Calculated properties

Compound, System, Functional, Remark, Initial-state Zn 1s core-level binding energy shift relative to the Zn average in the defect-free film [eV], Defect-induced initial-state shift in the Zn 1s binding energy of the same atom [eV]
a-InGaZnO (In:Ga:Zn = 1:1:4), "Zn atom (bonded to 4 O; to 5 O without the defect; 2.74 Å from the defect) at an O vacancy holding one H (charge +1; as H on metal; the missing O was bonded to 2 Ga and 2 Zn; nearest metals Ga at 1.8 Å, Ga at 1.9 Å, Zn at 2.5 Å, Zn at 2.7 Å and Zn at 3.3 Å)", r2SCAN, "not checked against measurements; a learned potential made the glass; includes a lasting rearrangement of the glass; without the cell's charged background, about 0.2 eV higher per unit of positive charge; with the core hole its sign may differ", 0.29, 0.18